1. CdMn3S4 in P-3m1, no. 164, at 1.5 gigapascals: RPBE highest spin magnetic moment among all atomic sites 4.167 Bohr magnetons
2. HMnO2 in Pnma, no. 62, relaxed from Pnma: PBE+U (remark: not the ground state) highest spin magnetic moment among all atomic sites 3.845 Bohr magnetons
3. Cr3Sn2O9 in Cc: PBE+U highest spin magnetic moment among all atomic sites 2.940 Bohr magnetons
4. MnBi2Se2Te2 in R3m, no. 160, biaxially strained by +2% in the (0001) plane: DFT-PBE highest spin magnetic moment among all atomic sites 4.258 Bohr magnetons
5. PbVO3 in P4mm, no. 99, biaxially strained by +1.6% in the (110) plane: hybrid DFT (HSE06) highest spin magnetic moment among all atomic sites 1.015 Bohr magnetons
6. NaBe4VO7 in P6_3mc, no. 186: DFT (r2SCAN) highest spin magnetic moment among all atomic sites 0.000 Bohr magnetons
7. CaZnFe4O8 in R3m, no. 160: PBE+U highest spin magnetic moment among all atomic sites 4.094 Bohr magnetons
8. Li2Ni2SnO6 in Cmce, no. 64: DFT (r2SCAN) highest spin magnetic moment among all atomic sites 0.890 Bohr magnetons